Calculated properties

According to r2SCAN meta-GGA, NaCaCo2N2 (space group P42/nnm) has an energy of formation of -0.36 eV/atom.